Simulation summary

DFT-r2SCAN predicts that K2Pd2Ge [R-3m] has a density of 3.58 g/cm³, an energy above competing phases of 11 meV/atom, a cohesive energy of 3.06 eV/atom and a states at Fermi level of 0.52 per eV per atom.